Computed values

* FeCoSi4 in Fd-3m: MACE-MPA-0 (machine-learned potential) isotropic shear modulus μ (Hill approximation) 41.91 GPa, VRH-averaged elastic modulus E 115.9 GPa, maximum zone-centre vibrational frequency of the computational cell 327.8 cm⁻¹, energy relative to the R-3m ordering 2.899 meV/atom
* ScInGa2O6 in R3: SevenNet-0 (machine-learned potential) isotropic shear modulus μ (Hill approximation) 66.10 GPa, VRH-averaged elastic modulus E 176.6 GPa, elastic stiffness coefficient c11 291.9 GPa, elastic stiffness coefficient c12 151.1 GPa, elastic stiffness coefficient c13 119.5 GPa, elastic stiffness coefficient c33 255.1 GPa
* GaAlSbAs in R3m: MACE-MPA-0 (machine-learned potential) isotropic shear modulus μ (Hill approximation) 27.97 GPa, VRH-averaged elastic modulus E 72.02 GPa, elastic stiffness coefficient c11 101.1 GPa, elastic stiffness coefficient c12 38.53 GPa, elastic stiffness coefficient c13 30.02 GPa, elastic stiffness coefficient c33 109.2 GPa
* Ti4NbN5 in C2/m: GFN1-xTB (tight binding) isotropic shear modulus μ (Hill approximation) 120.7 GPa, VRH-averaged elastic modulus E 309.6 GPa, Poisson's ratio from the Hill-averaged bulk and shear moduli 0.283, polycrystalline longitudinal sound velocity 7.612 km/s, polycrystalline shear wave velocity 4.190 km/s, θD^el 679.6 K